Neutral antisite Nb on the Ti sublattice (Nb_Ti) in RhNb4Ti4 [I4/mmm] (27-atom host supercell) was studied in DFT (r2SCAN), where its N(E) within ~0.4 eV of EF equals 1.257 states/eV per atom.
In4Sc4Y5 [I4/m] was studied in hybrid DFT (HSE06), where its N(E) within ~0.4 eV of EF equals 0.680 states/eV per atom.
Within DFT-LDA, neutral interstitial H (H_i) in NiMoB2 [P21/m] (32-atom host supercell) is found to have a N(E) within ~0.4 eV of EF of 0.286 states/eV per atom.
Neutral antisite Sb on the Sc sublattice (Sb_Sc) (5-fold site) in ZrSc3Sb2 [P-4m2] (24-atom host supercell) was studied in DFT (PBEsol), where its N(E) within ~0.4 eV of EF equals 0.883 states/eV per atom.
A neutral N monovacancy (V_N) in NbN [P-62m] (36-atom host supercell) was studied in r²SCAN+SOC, where its N(E) within ~0.4 eV of EF equals 0.230 states/eV per atom.
Within mBEEF, Sr on the Ca site (Sr_Ca) in Sn8IrCa2 [P4/mmm] (on 1 of 8 sublattice sites) is found to have a N(E) within ~0.4 eV of EF of 0.381 states/eV per atom.
Zr substituting for Hf in Hf2WCr3 [R-3m] (12.5% Zr) was studied in hybrid DFT (HSE06), where its N(E) within ~0.4 eV of EF equals 0.444 states/eV per atom.
Within DFT (r2SCAN), In5FeHf [Pmmm] is found to have a N(E) within ~0.4 eV of EF of 0.469 states/eV per atom and a largest single-site spin moment (m_max) of 2.469 μ_B.
Au substituting for Co in PtCoO2 [R-3m] (1 in 7) was studied in WC, where its N(E) within ~0.4 eV of EF equals 0.427 states/eV per atom, its net spin magnetization integrated over the cell equals 0.004 μ_B and its largest single-site spin moment (m_max) equals 0.002 μ_B.
Within HISS, a substitutional Co impurity (Co_Fe) in austenite (Fe) (with 12.5% cobalt) (remark: doubtful: the run may have ended in a false, metastable or unconverged electronic or spin state) is found to have a N(E) within ~0.4 eV of EF of 0.466 states/eV per atom, a near-EF spin polarization of -53.02 %, a net spin magnetization integrated over the cell of 23.34 μ_B and a largest single-site spin moment (m_max) of 3.223 μ_B.
Sn3Ti3Zr2Hf [Amm2] was studied in hybrid DFT (HSE06), where its N(E) within ~0.4 eV of EF equals 0.487 states/eV per atom.
NbMo2Pt [P42/mmc] was studied in r²SCAN+SOC, where its N(E) within ~0.4 eV of EF equals 1.066 states/eV per atom.
Y5SiSe5 [C2/m] was studied in DFT-LDA, where its N(E) within ~0.4 eV of EF equals 0.218 states/eV per atom.
Neutral antisite Sb on the In sublattice (Sb_In) (next to 1 Sb and 5 Se) in In3SbSe2 [I4/mmm] (30-atom host supercell) was studied in DFT (PBEsol), where its N(E) within ~0.4 eV of EF equals 0.323 states/eV per atom.
Within optB88-vdW, Ga4Ca [Fmmm] is found to have a N(E) within ~0.4 eV of EF of 0.234 states/eV per atom.
Within optB88-vdW, neutral antisite Te on the Ir sublattice (Te_Ir) in PdIrLa4Te2 [P2/m] (32-atom host supercell) is found to have a N(E) within ~0.4 eV of EF of 0.647 states/eV per atom.
Te on the As site (Te_As) in Co3AsO8 [R-3m] (on 1 of 4 sublattice sites) was studied in hybrid DFT (HSE06), where its N(E) within ~0.4 eV of EF equals 0.061 states/eV per atom, its near-EF spin polarization equals -100 %, its net spin magnetization integrated over the cell equals 7 μ_B and its largest single-site spin moment (m_max) equals 0.671 μ_B.
Si on the C site (Si_C) in Zr2ScMgC [P4/mmm] (on 1 of 6 sublattice sites) was studied in hybrid DFT (HSE06), where its N(E) within ~0.4 eV of EF equals 0.456 states/eV per atom.
Ni4Zr3Si2 [P31m] was studied in HSE12s+SOC, where its N(E) within ~0.4 eV of EF equals 0.554 states/eV per atom.
Within DFT-LDA, neutral antisite Rh on the Zn sublattice (Rh_Zn) (next to 12 Zn) in Zn7Rh [Fm-3m] (32-atom host supercell) is found to have a N(E) within ~0.4 eV of EF of 0.372 states/eV per atom.
Ta2Nb2Ir5 [Immm] was studied in rVV10 (remark: doubtful: the cells may differ in a second way, such as a distortion that only some of them made, so their differences needn't come from the stated change), where its N(E) within ~0.4 eV of EF equals 0.606 states/eV per atom.
Within DFT (PBEsol), P substituting for O (site 1 of 3) in YIrO5 [C2/c] (1 in 20) is found to have a N(E) within ~0.4 eV of EF of 0.642 states/eV per atom.
B substituting for O (next to 1 Al and 2 W) in WAlO4 [Cmmm] (6.25% B) was studied in DFT-LDA, where its N(E) within ~0.4 eV of EF equals 0.142 states/eV per atom.
Within vdW-DF-C09, AgCr2Se4 [I41/amd] is found to have a N(E) within ~0.4 eV of EF of 0.398 states/eV per atom, a near-EF spin polarization of 62.37 % and a largest single-site spin moment (m_max) of 2.778 μ_B.
Within DFT-LDA, Zn2CdSTe2 [C222] is found to have a N(E) within ~0.4 eV of EF of 0.054 states/eV per atom.
Within hybrid DFT (HSE06), Se on the O site (Se_O) in rutile VO2 [P42/mnm] (with 12.5% selenium) is found to have a N(E) within ~0.4 eV of EF of 0.010 states/eV per atom, a net spin magnetization integrated over the cell of 4 μ_B and a largest single-site spin moment (m_max) of 1.129 μ_B.
MoRh2Zn [P4/mmm] was studied in BLYP, where its N(E) within ~0.4 eV of EF equals 0.620 states/eV per atom.
Mn6MgP4 [P-6m2] was studied in DFT (PBEsol), where its N(E) within ~0.4 eV of EF equals 0.819 states/eV per atom, its near-EF spin polarization equals -17.93 % and its largest single-site spin moment (m_max) equals 1.756 μ_B.
Ta on the vanadium site (Ta_V) in V4Pd3CaO12 [Im-3] (on 1 of 8 sublattice sites) was studied in WC, where its N(E) within ~0.4 eV of EF equals 0.426 states/eV per atom, its near-EF spin polarization equals 57.98 %, its net spin magnetization integrated over the cell equals 7.778 μ_B and its largest single-site spin moment (m_max) equals 1.076 μ_B.
Ta on the Y site (Ta_Y) in AgRuY2C [P4/mmm] (on 1 of 12 sublattice sites) was studied in optB88-vdW, where its N(E) within ~0.4 eV of EF equals 0.455 states/eV per atom.
Within DFT (r2SCAN), Zn on the In site (Zn_In) in ordered MgIn0.5Ga0.5 [P4/mmm] (with 12.5% zinc) is found to have a N(E) within ~0.4 eV of EF of 0.342 states/eV per atom.
Within DFT-LDA, InMg7 [Fm-3m] (remark: doubtful) is found to have a N(E) within ~0.4 eV of EF of 0.383 states/eV per atom.